Calculated properties

| formula | symmetry | system | measured | theory | remark | formation energy [eV per atom] |
|---|---|---|---|---|---|---|
| Hf3Si | I-4 | - | - | hybrid DFT (HSE06) | doubtful: it includes the strain energy of another functional's geometry | -0.54 |
| Ni6CuAgAl4 | I4/mmm | - | - | PET-OMat-S (machine-learned potential) | - | -0.40 |
| CsRbSn4Br10 | I422 | - | - | DFT (r2SCAN) | - | -1.28 |
| Fe7Co2 | P-3m1 | - | - | DFT (LDA) | doubtful: it includes the strain energy of another functional's geometry | 0.08 |
| V3PtN | C2/m | - | - | BEEF-vdW | doubtful: it includes the strain energy of another functional's geometry | -0.68 |
| CrB-type MnB | - | - | MnB (orthorhombic, Pnma): formation enthalpy -75.3 kJ/mol, or -0.39 eV/atom (298.15 K) | SOGGA | doubtful: it includes the strain energy of another functional's geometry | -0.58 |
| SrMgZnSb2O8 | P3 | - | - | MACE-MPA-0 (machine-learned potential) | - | -1.93 |
| Cs2Te3 | Immm | - | - | DFT (LDA) | doubtful: it includes the strain energy of another functional's geometry | -0.76 |
| In2Ga3As2Sb3 | Imm2 | - | - | vdW-DF-cx | doubtful: it includes the strain energy of another functional's geometry | -0.14 |
| Sr2Pb4Te3Se3 | C2/m | - | - | DFT (r2SCAN) | - | -1.10 |
| MnFeTi3O8 | Cm | - | - | SOGGA | not the ground state; doubtful: it includes the strain energy of another functional's geometry | -2.43 |
| Ca3EuBi2Sb4 | Cm | - | - | hybrid DFT (HSE06) | doubtful: it includes the strain energy of another functional's geometry | -0.78 |
| TaMo3S4Se4 | Pm | atomically thin sheet, 1 monolayer | - | rVV10 | - | -0.72 |
| WAs | Cmcm | - | - | hybrid DFT (HSE06) | doubtful: it includes the strain energy of another functional's geometry | 0.15 |
| Ti3Ir2NiGa3 | P-62m | - | - | r2SCAN-L | doubtful: it includes the strain energy of another functional's geometry | -0.75 |
| Ni2CuAl2 | P3m1 | - | - | vdW-DF2 | doubtful: it includes the strain energy of another functional's geometry | -0.34 |